DFT results

* rhombohedral Ac1 Cs1 Te2 (R-3m): HISS+SOC CBM effective mass 0.46 m0
* monoclinic Ge1 N2 O1 Ti1 (Cc): AM05 (remark: doubtful) CBM effective mass 2.04 m0